Relaxed structures from a DFT study of these cases:
- an O vacancy with added F near the interface of orthorhombic HfO2(100) on amorphous SiO2
- an O vacancy near the interface of orthorhombic HfO2(100) on amorphous SiO2

They can include metastable forms and reference structures, such as a clean host or a free molecule. Learned potentials proposed many of the starting structures, and made any amorphous part.

A periodic cell (FHf50O173Si37, charge +1), relaxed in r2SCAN:
261
Lattice="11.2608 0 0 0.0512 11.2991 0 0 0 25.829" pbc="T T T"
O 9.629 7.99 0.005
O 11.149 10.242 0.029
O 6.691 1.091 0.141
O 2.858 6.025 0.172
O 4.921 7.653 0.217
O 9.256 1.918 0.31
O 0.321 6.771 0.332
O 7.222 8.851 0.273
O 4.835 4.142 0.433
O 2.436 10.925 0.389
Hf 2.4 1.85 0.937
Hf 9.063 4.125 0.948
Hf 1.074 4.96 0.934
Hf 3.531 9.293 1.069
Hf 11.238 8.591 1.178
Hf 6.792 10.7 1.246
Hf 4.607 5.883 1.28
Hf 10.418 0.622 1.43
Hf 5.87 2.797 1.355
Hf 8.186 7.39 1.401
O 4.215 1.596 1.789
O 10.856 3.694 1.841
O 8.744 10.707 1.751
O 6.544 6.186 1.873
O 1.839 8.429 1.892
O 7.666 3.328 2.423
O 2.014 3.404 2.433
O 5.316 10.063 2.406
O 0.941 1.099 2.453
O 8.852 5.595 2.576
O 4.144 7.893 2.646
O 9.885 7.911 2.552
O 6.462 1.023 2.722
O 3.225 5.577 2.671
O 10.991 10.199 2.671
O 0.719 6.11 2.954
O 7.472 8.62 3.011
O 3.012 10.678 3.038
O 9.76 1.62 3.124
O 5.288 3.981 3.051
Hf 4.589 0.519 3.596
Hf 0.259 2.847 3.601
Hf 7.023 5.101 3.635
Hf 2.405 7.304 3.601
Hf 9.228 9.67 3.7
Hf 7.912 1.817 4.008
Hf 3.412 4.062 4.008
Hf 10.26 6.286 4.003
Hf 5.621 8.565 3.958
Hf 1.254 10.843 3.972
O 3.47 1.959 4.47
O 10.29 4.222 4.521
O 5.787 6.5 4.481
O 1.234 8.75 4.506
O 8.046 11.056 4.531
O 0.499 1.293 5.025
O 9.516 8.084 5.048
O 5.031 10.326 5.035
O 7.262 3.564 5.057
O 2.724 5.811 5.115
O 1.659 3.541 5.216
O 8.421 5.814 5.202
O 10.655 10.348 5.247
O 6.132 1.305 5.304
O 3.911 8.059 5.251
O 4.635 4.249 5.732
O 0.15 6.511 5.736
O 6.896 8.795 5.705
O 2.434 11.041 5.738
O 9.11 2.023 5.767
Hf 0.059 8.605 6.244
Hf 2.291 1.798 6.263
Hf 9.062 4.079 6.27
Hf 4.543 6.326 6.258
Hf 6.806 10.865 6.261
Hf 10.32 0.636 6.586
Hf 5.827 2.876 6.646
Hf 1.347 5.115 6.637
Hf 8.072 7.401 6.572
Hf 3.63 9.644 6.608
O 6.386 6.203 7.108
O 1.895 8.526 7.14
O 4.1 1.733 7.205
O 10.883 3.953 7.172
O 8.624 10.792 7.156
O 0.824 1.135 7.595
O 9.844 7.936 7.635
O 7.601 3.433 7.707
O 3.133 5.642 7.68
O 5.394 10.209 7.687
O 8.744 5.664 7.822
O 10.986 10.171 7.796
O 6.491 1.158 7.94
O 1.976 3.376 7.916
O 4.251 7.949 7.857
O 0.753 6.24 8.343
O 9.733 1.731 8.433
O 5.233 3.946 8.426
O 7.48 8.518 8.35
O 3.064 10.774 8.384
Hf 9.156 9.711 8.827
Hf 4.719 0.64 8.946
Hf 0.177 2.876 8.925
Hf 6.912 5.212 8.884
Hf 2.479 7.397 8.85
Hf 1.21 10.794 9.112
Hf 10.163 6.399 9.161
Hf 7.889 1.932 9.306
Hf 3.408 4.027 9.319
Hf 5.659 8.683 9.291
O 5.66 6.597 9.677
O 1.201 8.734 9.671
O 10.29 4.347 9.837
O 8.184 11.208 9.923
O 3.505 1.943 9.984
O 0.609 1.215 10.11
O 2.709 5.81 10.23
O 9.565 8.152 10.23
O 5.042 10.435 10.339
O 10.625 10.358 10.307
O 7.266 3.711 10.384
O 8.374 5.964 10.377
O 3.825 8.183 10.548
O 6.145 1.457 10.575
O 1.588 3.512 10.601
O 4.624 4.296 11.037
O 0.043 6.585 11.007
O 6.955 8.933 10.96
O 9.091 2.199 11.137
O 2.204 10.792 11.097
Hf 4.438 6.383 11.414
Hf 11.296 8.687 11.356
Hf 2.16 1.539 11.49
Hf 8.994 4.266 11.479
Hf 9.977 0.443 11.646
Hf 6.765 10.951 11.624
Hf 1.208 5.224 11.81
Hf 8.185 7.533 11.833
Hf 5.895 3.047 12.055
O 6.352 6.332 12.139
F 1.838 8.243 12.243
Hf 3.528 9.622 12.212
O 10.804 3.961 12.499
O 0.281 1.459 12.622
O 8.485 11.033 12.562
O 2.975 5.82 12.779
O 3.517 0.841 12.866
O 9.865 8.154 12.852
O 11.002 10.255 12.861
O 8.754 5.785 12.962
O 6.128 1.266 13.079
O 4.604 7.741 13.117
O 5.279 10.331 13.105
O 1.897 3.233 13.227
O 7.445 3.787 13.19
Si 0.274 2.857 13.413
O 4.509 3.335 13.53
O 7.278 8.224 13.545
Si 6.072 7.198 13.558
O 0.789 5.835 13.739
Si 4.853 0.509 13.758
Si 10.34 9.248 13.981
O 2.739 9.79 14.034
Si 7.792 5.13 14.125
Si 2.271 6.082 14.289
Si 3.154 3.458 14.356
O 6.442 5.967 14.593
O 0.37 8.668 14.741
O 11.004 2.69 14.877
O 2.889 4.843 15.128
O 2.583 7.404 15.132
Si 1.938 8.893 15.1
O 9.234 9.606 15.099
O 4.788 0.685 15.373
O 2.838 2.292 15.435
O 8.687 4.965 15.45
O 0.399 0.293 15.948
Si 11.027 1.751 16.198
Si 4.095 1.822 16.344
O 9.515 7.339 16.38
O 5.006 3.175 16.488
O 9.475 1.539 16.593
Si 9.237 8.929 16.597
O 1.884 9.531 16.599
Si 9.402 5.758 16.686
O 10.794 4.995 17.015
Si 0.644 10.444 17.105
O 7.456 3.094 17.227
O 0.552 2.605 17.321
O 10.51 9.621 17.35
O 7.821 9.148 17.403
Si 6.006 3.611 17.691
O 3.677 1.383 17.846
Si 8.634 2.18 17.816
Si 11.041 3.801 18.103
O 6.077 5.184 18.096
O 8.618 5.58 18.069
O 1.01 11.232 18.47
O 7.954 0.994 18.663
O 9.67 3.107 18.661
Si 7.088 8.916 18.869
O 5.54 2.78 18.994
Si 7.322 5.816 18.968
O 5.47 9.063 19.148
Si 4.252 1.861 19.311
O 0.661 4.317 19.325
O 7.314 7.384 19.275
O 1.26 6.897 19.668
O 10.018 0.018 19.881
Si 8.433 0.112 19.927
O 7.809 9.949 19.884
Si 0.35 10.933 19.919
O 4.736 0.559 20.108
O 0.503 9.353 20.107
O 3.283 2.665 20.352
O 7.456 5.059 20.381
Si 1.153 5.431 20.352
O 3.069 8.739 20.359
Si 1.54 8.227 20.558
Si 4.679 8.786 20.563
O 2.625 5.104 20.903
O 0.978 0.469 21.107
O 5.077 4.354 21.167
O 8.042 0.892 21.264
O 5.167 7.429 21.31
Si 3.565 3.908 21.395
O 0.172 5.512 21.644
Si 4.698 0.186 21.688
Si 6.577 4.619 21.66
O 5.059 9.912 21.671
O 1.109 7.912 22.094
O 7.229 3.267 22.234
O 3.268 0.457 22.331
Si 7.259 1.672 22.403
Si 1.694 0.677 22.525
O 5.769 1.062 22.52
O 6.483 5.771 22.802
Si 0.451 6.605 22.812
Si 5.445 7.019 22.857
O 3.386 3.676 22.999
O 1.396 2.151 23.129
O 4.067 6.688 23.625
O 1.243 10.898 23.641
O 10.349 6.772 23.66
O 6.155 8.217 23.719
O 8.097 1.419 23.771
O 1.594 6.178 23.861
Si 2.521 2.858 24.101
Si 2.804 6.948 24.637
O 3.317 1.746 24.945
O 2.627 8.478 25.142
Si 10.13 6.441 25.245
Si 5.855 8.683 25.217
Si 1.139 11.079 25.225
Si 7.893 1.935 25.257
O 1.874 3.584 25.467
O 10.622 4.786 25.497
O 7.398 3.433 25.619
O 5.182 10.108 25.608
O 0.58 1.248 25.755
O 8.585 5.897 25.801

A periodic cell (FHf50O173Si37, charge +2, net moment 1 μB), relaxed in r2SCAN:
261
Lattice="11.2608 0 0 0.0512 11.2991 0 0 0 25.829" pbc="T T T"
O 11.138 10.234 0.028
O 6.7 1.103 0.141
O 2.812 6.01 0.054
O 4.692 7.787 0.215
O 9.258 1.93 0.317
O 0.319 6.756 0.299
O 7.127 8.826 0.293
O 4.829 4.203 0.447
O 2.432 10.858 0.351
Hf 1.042 4.941 0.949
Hf 2.405 1.853 0.955
Hf 9.048 4.132 0.952
Hf 4.57 5.973 1.232
Hf 11.258 8.575 1.169
Hf 5.859 2.83 1.349
Hf 6.82 10.732 1.256
Hf 10.428 0.622 1.428
Hf 8.178 7.403 1.392
Hf 3.627 9.514 1.354
O 8.759 10.7 1.732
O 4.226 1.591 1.804
O 6.497 6.228 1.85
O 1.926 8.426 1.761
O 10.845 3.703 1.856
O 7.663 3.344 2.42
O 2.006 3.411 2.44
O 0.959 1.095 2.46
O 9.893 7.918 2.54
O 5.363 10.102 2.473
O 3.211 5.593 2.605
O 8.823 5.618 2.572
O 6.486 1.048 2.717
O 4.165 7.925 2.723
O 11.011 10.196 2.663
O 0.714 6.147 2.924
O 7.491 8.622 3.024
O 3.045 10.691 3.038
O 9.772 1.618 3.121
O 5.292 3.962 3.07
Hf 0.261 2.856 3.618
Hf 7.012 5.111 3.634
Hf 2.404 7.303 3.605
Hf 4.662 0.583 3.665
Hf 9.242 9.674 3.702
Hf 7.935 1.837 4.013
Hf 3.418 4.08 3.992
Hf 10.251 6.302 4.002
Hf 5.664 8.564 4.021
Hf 1.245 10.867 3.994
O 3.472 1.983 4.468
O 10.295 4.237 4.513
O 5.805 6.508 4.496
O 1.253 8.764 4.466
O 8.054 11.067 4.526
O 0.501 1.306 5.03
O 9.528 8.096 5.044
O 7.269 3.581 5.055
O 2.74 5.824 5.078
O 5.04 10.342 5.056
O 1.665 3.555 5.213
O 8.433 5.825 5.202
O 10.684 10.357 5.239
O 6.124 1.32 5.284
O 3.935 8.065 5.289
O 4.632 4.258 5.727
O 0.174 6.527 5.709
O 6.919 8.812 5.727
O 2.448 11.054 5.726
O 9.116 2.032 5.766
Hf 0.071 8.611 6.248
Hf 2.298 1.815 6.276
Hf 9.065 4.092 6.28
Hf 4.551 6.331 6.28
Hf 6.819 10.885 6.28
Hf 10.324 0.645 6.602
Hf 1.348 5.124 6.636
Hf 8.088 7.403 6.591
Hf 3.639 9.655 6.625
Hf 5.827 2.898 6.654
O 6.397 6.211 7.112
O 1.901 8.538 7.133
O 4.112 1.738 7.2
O 10.893 3.963 7.166
O 8.639 10.793 7.154
O 0.834 1.139 7.59
O 9.864 7.938 7.63
O 7.607 3.442 7.705
O 3.129 5.653 7.665
O 5.411 10.212 7.695
O 8.753 5.671 7.827
O 10.993 10.177 7.794
O 6.504 1.165 7.924
O 1.985 3.382 7.912
O 4.254 7.957 7.873
O 0.756 6.244 8.334
O 9.743 1.739 8.426
O 5.235 3.956 8.418
O 7.496 8.514 8.358
O 3.074 10.785 8.384
Hf 9.167 9.709 8.838
Hf 0.188 2.881 8.932
Hf 6.922 5.218 8.898
Hf 2.486 7.4 8.861
Hf 4.735 0.644 8.954
Hf 1.22 10.792 9.117
Hf 10.175 6.399 9.174
Hf 7.9 1.935 9.311
Hf 3.413 4.024 9.333
Hf 5.668 8.684 9.304
O 5.666 6.597 9.678
O 1.203 8.732 9.667
O 10.299 4.348 9.839
O 8.195 11.209 9.919
O 3.517 1.945 9.987
O 0.624 1.217 10.099
O 2.714 5.81 10.225
O 9.575 8.151 10.232
O 5.053 10.438 10.338
O 10.635 10.357 10.309
O 7.274 3.71 10.379
O 8.382 5.963 10.383
O 6.154 1.455 10.564
O 1.598 3.51 10.602
O 3.832 8.186 10.552
O 4.633 4.3 11.032
O 0.055 6.583 11.01
O 6.965 8.933 10.963
O 9.097 2.195 11.132
O 2.203 10.785 11.095
Hf 4.439 6.388 11.42
Hf 0.045 8.686 11.364
Hf 2.167 1.528 11.494
Hf 8.996 4.263 11.487
Hf 9.977 0.435 11.65
Hf 6.769 10.947 11.629
Hf 1.209 5.216 11.82
Hf 8.191 7.531 11.845
Hf 5.893 3.04 12.054
O 6.353 6.339 12.138
F 1.846 8.239 12.244
Hf 3.53 9.625 12.236
O 10.806 3.95 12.505
O 0.29 1.448 12.602
O 8.488 11.027 12.564
O 2.981 5.806 12.78
O 3.522 0.8 12.864
O 9.874 8.148 12.855
O 11.008 10.249 12.866
O 8.752 5.779 12.968
O 6.128 1.258 13.071
O 4.603 7.742 13.118
O 5.297 10.317 13.112
O 1.894 3.214 13.235
O 7.44 3.784 13.18
Si 0.271 2.837 13.412
O 4.5 3.309 13.517
Si 6.071 7.199 13.562
O 7.282 8.219 13.553
O 0.797 5.819 13.745
Si 4.864 0.494 13.764
Si 10.353 9.239 13.99
Si 7.779 5.122 14.124
O 2.744 9.777 14.052
Si 2.281 6.064 14.295
Si 3.154 3.436 14.361
O 6.429 5.959 14.588
O 0.382 8.648 14.741
O 10.976 2.623 14.859
O 2.898 4.823 15.129
O 2.598 7.383 15.135
Si 1.946 8.869 15.114
O 9.249 9.604 15.105
O 4.801 0.67 15.377
O 2.848 2.268 15.438
O 8.662 4.94 15.452
O 0.396 0.237 15.972
Si 11.017 1.696 16.19
Si 4.107 1.808 16.349
O 9.497 7.319 16.35
O 5.021 3.159 16.481
O 9.47 1.493 16.604
Si 9.235 8.908 16.594
O 1.89 9.487 16.619
Si 9.398 5.739 16.67
O 10.794 4.967 16.962
Si 0.645 10.39 17.13
O 7.469 3.078 17.235
O 0.56 2.566 17.285
O 7.82 9.144 17.393
O 10.512 9.565 17.371
Si 6.019 3.607 17.682
Si 8.646 2.164 17.823
O 3.692 1.381 17.857
Si 11.06 3.778 18.048
O 6.096 5.185 18.061
O 8.645 5.575 18.073
O 1.018 11.146 18.51
O 9.699 3.097 18.644
O 7.963 0.994 18.688
Si 7.331 5.813 18.946
Si 7.087 8.915 18.856
O 5.541 2.807 19.001
O 5.468 9.076 19.134
O 0.729 4.312 19.225
Si 4.263 1.874 19.317
O 7.304 7.379 19.256
O 1.3 6.903 19.65
Si 8.433 0.096 19.941
O 7.805 9.936 19.884
O 10.07 11.281 19.906
Si 0.348 10.898 19.963
O 4.756 0.579 20.123
Si 1.131 5.42 20.289
O 0.503 9.332 20.264
O 3.294 2.674 20.364
O 7.446 5.051 20.36
O 3.08 8.743 20.391
Si 1.57 8.193 20.6
Si 4.695 8.805 20.554
O 2.541 5.071 20.976
O 0.977 0.494 21.111
O 5.045 4.426 21.179
O 8.035 0.874 21.279
O 5.195 7.446 21.292
Si 3.552 3.911 21.414
O 0.025 5.507 21.485
Si 6.568 4.631 21.641
Si 4.706 0.193 21.697
O 5.075 9.921 21.671
O 1.199 7.76 22.138
O 7.193 3.267 22.214
O 3.27 0.446 22.342
Si 7.253 1.675 22.403
Si 1.697 0.676 22.525
O 5.769 1.056 22.553
Si 0.39 6.462 22.737
O 6.522 5.794 22.787
Si 5.449 7.006 22.824
O 3.424 3.637 23.021
O 1.403 2.141 23.157
O 4.043 6.557 23.507
O 10.348 6.725 23.644
O 1.242 10.885 23.638
O 1.524 5.797 23.697
O 8.108 1.451 23.768
O 6.021 8.219 23.764
Si 2.535 2.839 24.119
Si 2.707 6.646 24.397
O 2.275 8.215 24.766
O 3.33 1.733 24.975
Si 10.12 6.434 25.236
Si 1.125 11.07 25.22
Si 7.899 1.951 25.256
Si 5.739 8.732 25.251
O 1.887 3.564 25.499
O 10.605 4.772 25.505
O 7.389 3.446 25.623
O 5.143 10.185 25.688
O 0.592 1.238 25.767
O 8.576 5.902 25.799
O 9.629 7.993 25.824

A periodic cell (FHf50O173Si37, charge +1), relaxed in HSE06:
261
Lattice="11.2608 0 0 0.0512 11.2991 0 0 0 25.829" pbc="T T T"
O 9.641 7.976 0.012
O 11.164 10.227 0.039
O 6.711 1.082 0.152
O 2.869 6.013 0.164
O 4.934 7.647 0.221
O 9.269 1.914 0.304
O 0.332 6.764 0.33
O 7.234 8.846 0.27
O 4.861 4.145 0.434
O 2.445 10.919 0.389
Hf 2.401 1.836 0.939
Hf 1.085 4.955 0.939
Hf 9.074 4.118 0.95
Hf 3.542 9.286 1.071
Hf 11.247 8.576 1.187
Hf 4.615 5.878 1.283
Hf 6.8 10.687 1.255
Hf 10.423 0.61 1.43
Hf 5.88 2.793 1.357
Hf 8.191 7.382 1.402
O 4.219 1.606 1.795
O 8.751 10.707 1.759
O 10.863 3.707 1.851
O 6.548 6.189 1.884
O 1.848 8.434 1.899
O 7.669 3.328 2.426
O 2.014 3.395 2.436
O 5.316 10.062 2.411
O 0.938 1.096 2.452
O 8.852 5.594 2.58
O 4.149 7.888 2.647
O 9.883 7.909 2.556
O 6.464 1.02 2.725
O 3.219 5.573 2.663
O 10.993 10.193 2.674
O 5.293 3.993 3.045
O 0.721 6.126 2.952
O 7.475 8.635 2.999
O 3.016 10.689 3.037
O 9.767 1.623 3.117
Hf 4.591 0.515 3.595
Hf 0.26 2.839 3.601
Hf 7.027 5.097 3.637
Hf 2.409 7.299 3.6
Hf 9.231 9.664 3.7
Hf 7.919 1.812 4.011
Hf 3.418 4.058 4.004
Hf 10.263 6.281 4.006
Hf 5.628 8.561 3.96
Hf 1.259 10.837 3.973
O 3.488 1.964 4.477
O 10.305 4.227 4.528
O 5.803 6.505 4.488
O 1.25 8.753 4.512
O 8.063 11.06 4.538
O 0.512 1.287 5.023
O 9.528 8.079 5.049
O 5.043 10.324 5.035
O 7.275 3.56 5.057
O 2.738 5.806 5.111
O 1.669 3.537 5.216
O 8.432 5.81 5.205
O 10.667 10.342 5.247
O 6.151 1.302 5.31
O 3.926 8.056 5.254
O 4.65 4.253 5.724
O 0.166 6.515 5.729
O 6.915 8.8 5.694
O 2.45 11.045 5.731
O 9.127 2.027 5.759
Hf 0.066 8.6 6.244
Hf 2.298 1.792 6.259
Hf 9.068 4.074 6.27
Hf 4.55 6.321 6.256
Hf 6.815 10.859 6.26
Hf 10.325 0.632 6.585
Hf 5.831 2.874 6.646
Hf 1.353 5.113 6.634
Hf 8.078 7.398 6.573
Hf 3.635 9.642 6.607
O 6.392 6.212 7.113
O 1.902 8.538 7.146
O 4.107 1.744 7.21
O 10.891 3.965 7.177
O 8.631 10.801 7.165
O 0.826 1.138 7.588
O 9.848 7.938 7.635
O 7.603 3.436 7.705
O 3.135 5.648 7.675
O 5.396 10.211 7.683
O 8.745 5.667 7.823
O 10.989 10.172 7.793
O 6.493 1.161 7.944
O 1.98 3.381 7.915
O 4.252 7.955 7.86
O 0.761 6.248 8.334
O 7.487 8.529 8.341
O 9.741 1.742 8.424
O 5.239 3.956 8.419
O 3.071 10.785 8.375
Hf 2.482 7.396 8.847
Hf 9.166 9.706 8.826
Hf 4.722 0.639 8.941
Hf 0.183 2.874 8.919
Hf 6.915 5.211 8.882
Hf 1.217 10.787 9.109
Hf 10.172 6.391 9.159
Hf 7.897 1.93 9.304
Hf 3.415 4.024 9.319
Hf 5.665 8.683 9.289
O 5.672 6.604 9.679
O 1.209 8.735 9.672
O 10.305 4.349 9.841
O 8.217 11.217 9.938
O 3.523 1.948 9.994
O 0.629 1.214 10.098
O 2.721 5.81 10.227
O 9.573 8.146 10.227
O 5.063 10.437 10.33
O 10.638 10.352 10.304
O 7.277 3.709 10.379
O 8.386 5.958 10.376
O 6.163 1.456 10.573
O 1.603 3.51 10.6
O 3.839 8.188 10.55
O 6.972 8.94 10.949
O 4.639 4.305 11.03
O 0.057 6.583 11.001
O 9.1 2.203 11.127
O 2.216 10.793 11.087
Hf 4.444 6.388 11.411
Hf 11.297 8.68 11.353
Hf 2.162 1.533 11.484
Hf 9 4.262 11.477
Hf 9.963 0.435 11.638
Hf 6.768 10.95 11.624
Hf 1.215 5.218 11.807
Hf 8.184 7.529 11.826
Hf 5.897 3.044 12.044
O 6.358 6.34 12.136
F 1.842 8.253 12.237
Hf 3.525 9.629 12.223
O 10.811 3.958 12.497
O 0.279 1.457 12.602
O 8.479 11.051 12.57
O 2.978 5.82 12.774
O 9.865 8.149 12.845
O 3.509 0.807 12.865
O 10.986 10.249 12.855
O 8.754 5.782 12.958
O 6.117 1.266 13.069
O 4.609 7.738 13.115
O 5.284 10.33 13.104
O 1.895 3.22 13.229
O 7.44 3.794 13.181
Si 0.273 2.846 13.404
O 4.497 3.312 13.51
O 7.28 8.224 13.535
Si 6.076 7.202 13.552
O 0.801 5.819 13.733
Si 4.851 0.506 13.754
Si 10.334 9.241 13.976
O 2.741 9.771 14.045
Si 7.787 5.134 14.116
Si 2.277 6.074 14.285
Si 3.156 3.449 14.35
O 6.44 5.972 14.583
O 0.367 8.668 14.732
O 10.993 2.666 14.86
O 2.902 4.836 15.116
O 2.57 7.391 15.138
Si 1.93 8.882 15.105
O 9.23 9.59 15.096
O 4.792 0.682 15.368
O 2.847 2.289 15.433
O 8.672 4.972 15.447
O 0.386 0.289 15.956
Si 11.015 1.747 16.192
Si 4.1 1.816 16.34
O 9.504 7.334 16.39
O 5.011 3.165 16.485
O 9.465 1.54 16.587
Si 9.227 8.922 16.595
O 1.865 9.523 16.601
Si 9.387 5.754 16.687
O 10.777 4.992 17.015
Si 0.628 10.439 17.107
O 7.45 3.076 17.239
O 0.538 2.611 17.306
O 10.496 9.617 17.346
O 7.813 9.144 17.4
Si 6.002 3.6 17.692
O 3.681 1.375 17.84
Si 8.633 2.169 17.818
Si 11.029 3.799 18.097
O 6.071 5.171 18.093
O 8.604 5.569 18.068
O 0.986 11.231 18.47
O 7.975 0.978 18.67
O 9.666 3.099 18.657
Si 7.082 8.91 18.865
O 5.529 2.776 18.992
Si 7.31 5.808 18.965
O 5.467 9.056 19.149
Si 4.245 1.855 19.306
O 0.643 4.311 19.322
O 7.303 7.375 19.261
O 1.256 6.879 19.662
Si 8.435 0.095 19.938
O 7.804 9.937 19.881
Si 0.349 10.915 19.925
O 10.068 11.286 19.921
O 4.724 0.557 20.108
O 0.517 9.336 20.082
O 3.277 2.659 20.343
O 7.436 5.057 20.38
Si 1.146 5.418 20.35
O 3.071 8.705 20.354
Si 1.54 8.208 20.547
Si 4.676 8.777 20.562
O 2.618 5.086 20.888
O 0.985 0.438 21.114
O 5.067 4.339 21.187
O 8.037 0.88 21.267
O 5.177 7.432 21.317
Si 3.553 3.894 21.393
O 0.178 5.503 21.649
Si 4.689 0.182 21.686
Si 6.569 4.611 21.663
O 5.039 9.909 21.665
O 1.092 7.909 22.078
O 7.224 3.258 22.226
O 3.266 0.46 22.337
Si 7.255 1.665 22.402
Si 1.691 0.659 22.532
O 5.769 1.05 22.513
O 6.483 5.765 22.8
Si 0.453 6.603 22.81
Si 5.454 7.018 22.86
O 3.351 3.66 22.99
O 1.378 2.126 23.139
O 4.079 6.691 23.631
O 1.251 10.878 23.649
O 10.355 6.759 23.665
O 6.164 8.213 23.723
O 8.09 1.417 23.771
O 1.605 6.198 23.852
Si 2.502 2.842 24.102
Si 2.816 6.947 24.64
O 3.307 1.741 24.945
O 2.646 8.471 25.152
Si 5.867 8.676 25.221
Si 1.147 11.066 25.231
Si 7.903 1.927 25.26
Si 10.142 6.432 25.25
O 1.868 3.57 25.471
O 10.63 4.784 25.507
O 7.41 3.422 25.626
O 5.197 10.098 25.619
O 0.585 1.23 25.758
O 8.599 5.889 25.809
